First-principles data

* orthorhombic diruthenium trisilicide: r2SCAN modulus of rigidity (G) 128 GPa, Young modulus 321 GPa